Simulation summary

Within HSE06, C on O's site next to Hf on Zr's site in monoclinic ZrO2 [P21/c] (charge +3, spin 1/2, on the O site with 3 Zr at a mean 2.09 Å, about C1 symmetry, nucleus: Zr with 6 O at 2.06 to 2.21 Å and 1 C at 2.33 Å, 2.33 Å from the atom with the most spin) is found to have a quadrupole coupling eQVzz/h of ⁹¹Zr of 38.4 MHz, a field-gradient asymmetry η of 0.22, a net spin on the atom (in its Voronoi cell) of 0.112 electrons, a net s spin on the atom (in its PAW sphere) of 0.010 electrons, a net p spin on the atom (in its PAW sphere) of 0.006 electrons and a net d spin on the atom (in its PAW sphere) of 0.074 electrons.